- monoclinic Fe2CoPdB4 (space group Pm, No. 6): PBEsol mean bond length between the Pd site and its 7 nearest neighbours 2.253 Å